Crystal & System & Method & Remark & Quadrupole coupling C_Q of ⁷¹Ga [MHz] \\
\hline
a-Ga-Zn-O (cation ratio Ga:Zn = 5:1) & Ga atom (bonded to 5 O; to 4 O without the defect; 3.23 Å from the defect) at interstitial H (charge -1; as a hydroxyl; nearest metals Ga at 2.4 Å, Ga at 2.6 Å, Ga at 2.7 Å, Zn at 3.0 Å and Ga at 3.2 Å) & LAK on r²SCAN geometries & such values missed their lab check; a learned potential made the glass; metals trap two of the electrons & -17.4 \\
a-In-Ga-O (cation ratio In:Ga = 1:5) & Ga atom (bonded to 4 O; 3.45 Å from the defect) at interstitial H (charge -1; as H on metal; nearest metals In at 1.8 Å, In at 2.0 Å, Ga at 2.8 Å, Ga at 2.8 Å and In at 3.2 Å) & HSE06 on r²SCAN geometries & such values missed their lab check; a learned potential made the glass; usually not the lowest form at this charge; includes a lasting rearrangement of the glass; the sign means little, as η is near 1 & 18.8 \\